Simulation summary

[HSE06 (partly with r2SCAN force constants) + T-matrix and Boltzmann transport] rock salt MgO, C_{Mg} center, q = +2, C relaxed off-site, no electron–phonon scattering, defect density 1e20 cm⁻³, T = 300 K, relaxation time approximation (remark: the same calculation in r2SCAN missed its lab check on dopants that give free carriers; the defect's scattering is probably a little low): phonon frequency (below which 50% of the heat is carried) = 4.8 THz, phonon mean free path (below which 50% of the heat is carried) = 32 nm
[r2SCAN + T-matrix and Boltzmann transport] zinc-blende GaP [F-43m], Cu on Ga's site, charge -2, no free-carrier scattering, 1e20 defects/cm³, 300 K, relaxation-time approximation (remark: this method missed its lab check on dopants that give free carriers; the defect's scattering is probably a little low; the change in the bonds probably reaches beyond the atoms calculated): phonon frequency (below which 50% of the heat is carried) = 2.0 THz, phonon mean free path (below which 50% of the heat is carried) = 740 nm
[PBEsol (partly with r2SCAN force constants) + T-matrix and Boltzmann transport] sapphire (Al2O3), Si_{O} center, defect charge +4, off-center Si resembling an interstitial next to a vacancy, scattering by free carriers excluded, 1e20 defects per cm³, at 300 K within the RTA (remark: the same calculation in r2SCAN missed its lab check on dopants that give free carriers; the defect's scattering is probably a little low): phonon frequency (below which 50% of the heat is carried) = 3.7 THz, phonon mean free path (below which 50% of the heat is carried) = 49 nm
[r2SCAN + T-matrix and Boltzmann transport] zinc blende GaAs [F-43m], H_{i} center, q = +1, defect density 1×10²⁰ cm⁻³, RTA at 300 K, without phonon-carrier scattering (remark: this method missed its lab check on dopants that give free carriers; the defect's scattering is probably a little low; rough, as an atom is too loosely held to be harmonic): phonon frequency (below which 50% of the heat is carried) = 1.8 THz, phonon mean free path (below which 50% of the heat is carried) = 120 nm
[r2SCAN + T-matrix and Boltzmann transport] m-HfO2, P_{Hf} center, q = -1, P relaxed off-site, no electron–phonon scattering, defect density 1e20 cm⁻³, T = 300 K, relaxation time approximation (remark: this method missed its lab check on dopants that give free carriers; the defect's scattering is probably a little low; the host's anharmonic force constants fit less well than usual): phonon frequency (below which 50% of the heat is carried) = 2.1 THz, phonon mean free path (below which 50% of the heat is carried) = 39 nm
[HSE06 (partly with r2SCAN force constants) + T-matrix and Boltzmann transport] 4H-SiC [P6_3mc], Ti_{Si} center, 4H, Si(k) site, neutral charge state, defect concentration 1×10²⁰ cm⁻³, 300 K, RTA (remark: the same calculation in r2SCAN missed its lab check; from a small supercell, whose images affect the defect strongly): phonon frequency (below which 50% of the heat is carried) = 3.3 THz, phonon mean free path (below which 50% of the heat is carried) = 1200 nm
[HSE06 (partly with r2SCAN force constants) + T-matrix and Boltzmann transport] diamond (C), S_{C} center, q = +1, 1 unpaired spin, defect density 1e20 cm⁻³, RTA at 300 K without phonon-carrier scattering (remark: the same calculation in r2SCAN missed its lab check on dopants that give free carriers; leaves out scattering by the defect's spin or reorientation; from a small supercell, whose images affect the defect strongly; the force constants are rough): phonon frequency (below which 50% of the heat is carried) = 5.3 THz, phonon mean free path (below which 50% of the heat is carried) = 2000 nm
[HSE06 (partly with r2SCAN force constants) + T-matrix and Boltzmann transport] c-BN, H_{N} center, q = +1, 1 unpaired spin, defect density 1e20 cm⁻³, RTA at 300 K without phonon-carrier scattering (remark: the same calculation in r2SCAN missed its lab check on dopants that give free carriers; the defect's scattering is probably a little low; leaves out scattering by the defect's spin or reorientation; from a small supercell, whose images affect the defect strongly): phonon frequency (below which 50% of the heat is carried) = 6.0 THz, phonon mean free path (below which 50% of the heat is carried) = 310 nm
[PBEsol (partly with r2SCAN force constants) + T-matrix and Boltzmann transport] zinc blende GeSi, Nb_{Ge} center, ordered structure, charge state -1, 2 unpaired electrons, phonon-carrier scattering neglected, defect concentration 1×10²⁰ cm⁻³, T = 300 K, RTA (remark: the same calculation in r2SCAN missed its lab check on dopants that give free carriers; leaves out scattering by the defect's spin or reorientation; from a small supercell, whose images affect the defect strongly; the real, disordered material conducts heat much less well): phonon frequency (below which 50% of the heat is carried) = 1.3 THz, phonon mean free path (below which 50% of the heat is carried) = 850 nm
[r2SCAN + T-matrix and Boltzmann transport] zinc-blende InAs [F-43m], Si on As's site, charge -1, no free-carrier scattering, 1e20 defects/cm³, 300 K, relaxation-time approximation (remark: this method missed its lab check on dopants that give free carriers; the defect's scattering is probably a little low; the host's gap nearly or wholly closes in this functional): phonon frequency (below which 50% of the heat is carried) = 1.1 THz, phonon mean free path (below which 50% of the heat is carried) = 400 nm
[r2SCAN + T-matrix and Boltzmann transport] wurtzite GaN [P6_3mc], Li_{Ga} center, q = -2, defect density 1×10²⁰ cm⁻³, RTA at 300 K, without phonon-carrier scattering (remark: this method missed its lab check on dopants that give free carriers; the defect's scattering is probably a little low): phonon frequency (below which 50% of the heat is carried) = 2.2 THz, phonon mean free path (below which 50% of the heat is carried) = 720 nm
[PBEsol (partly with r2SCAN force constants) + T-matrix and Boltzmann transport] cubic BAs [F-43m], P_{As} center, neutral defects, 1 × 10²⁰ cm⁻³, 300 K, RTA (remark: the same calculation in r2SCAN missed its lab check): phonon frequency (below which 50% of the heat is carried) = 3.7 THz, phonon mean free path (below which 50% of the heat is carried) = 380 nm
[r2SCAN + T-matrix and Boltzmann transport] ZnInGaO4 [R3m], Hf on Ga's site, ordered model, charge +1, no free-carrier scattering, 1e20 defects/cm³, 300 K, relaxation-time approximation (remark: this method missed its lab check on dopants that give free carriers; the defect's scattering is probably a little low; the real, disordered material conducts heat much less well): phonon frequency (below which 50% of the heat is carried) = 1.5 THz, phonon mean free path (below which 50% of the heat is carried) = 220 nm
[PBEsol (partly with r2SCAN force constants) + T-matrix and Boltzmann transport] bixbyite In2O3, La_{In} center, RTA solution at 300 K, 1×10²⁰ uncharged defects per cm³ on C2 indium positions (remark: the same calculation in r2SCAN missed its lab check): phonon frequency (below which 50% of the heat is carried) = 1.3 THz, phonon mean free path (below which 50% of the heat is carried) = 110 nm
[r2SCAN + T-matrix and Boltzmann transport] corundum-type Ga2O3, P_{Ga} center, q = +2, defect density 1×10²⁰ cm⁻³, RTA at 300 K, without phonon-carrier scattering (remark: this method missed its lab check on dopants that give free carriers; the defect's scattering is probably a little low): phonon frequency (below which 50% of the heat is carried) = 2.5 THz, phonon mean free path (below which 50% of the heat is carried) = 70 nm
[PBEsol (partly with r2SCAN force constants) + T-matrix and Boltzmann transport] wurtzite AlN [P63mc], Ce on Al's site, charge +1, no free-carrier scattering, 1e20 defects/cm³, 300 K, relaxation-time approximation (remark: the same calculation in r2SCAN missed its lab check on dopants that give free carriers; the defect's scattering is probably a little low): phonon frequency (below which 50% of the heat is carried) = 6.8 THz, phonon mean free path (below which 50% of the heat is carried) = 49 nm
[HSE06 (partly with r2SCAN force constants) + T-matrix and Boltzmann transport] zinc blende InP [F-43m], phosphorus vacancies, q = +1, defect density 1×10²⁰ cm⁻³, RTA at 300 K, without phonon-carrier scattering (remark: the same calculation in r2SCAN missed its lab check on dopants that give free carriers; the defect's scattering is probably a little low; a lower structure may have been missed; this charge state may not be the stable one): phonon frequency (below which 50% of the heat is carried) = 0.71 THz, phonon mean free path (below which 50% of the heat is carried) = 660 nm
[PBEsol (partly with r2SCAN force constants) + T-matrix and Boltzmann transport] zinc blende GaSb, P_{Sb} center, neutral defects, 1 × 10²⁰ cm⁻³, 300 K, RTA (remark: the same calculation in r2SCAN missed its lab check; the host's gap nearly or wholly closes in this functional): phonon frequency (below which 50% of the heat is carried) = 1.1 THz, phonon mean free path (below which 50% of the heat is carried) = 450 nm
[HSE06 (partly with r2SCAN force constants) + T-matrix and Boltzmann transport] zinc-blende BP [F-43m], Sb on B's site, charge +1, 1 unpaired electron, no free-carrier scattering, 1e20 defects/cm³, 300 K, relaxation-time approximation (remark: the same calculation in r2SCAN missed its lab check on dopants that give free carriers; leaves out scattering by the defect's spin or reorientation; from a small supercell, whose images affect the defect strongly): phonon frequency (below which 50% of the heat is carried) = 6.0 THz, phonon mean free path (below which 50% of the heat is carried) = 100 nm
[r2SCAN + T-matrix and Boltzmann transport] diamond cubic Si [Fd-3m], Ge on Si's site, neutral, 1e20 defects/cm³, 300 K, relaxation-time approximation (remark: this method missed its lab check): phonon frequency (below which 50% of the heat is carried) = 1.8 THz, phonon mean free path (below which 50% of the heat is carried) = 1100 nm
[r2SCAN + T-matrix and Boltzmann transport] zinc blende AlP [F-43m], Ge_{Al} center, q = +1, defect density 1×10²⁰ cm⁻³, RTA at 300 K, without phonon-carrier scattering (remark: this method missed its lab check on dopants that give free carriers; the defect's scattering is probably a little low): phonon frequency (below which 50% of the heat is carried) = 2.6 THz, phonon mean free path (below which 50% of the heat is carried) = 160 nm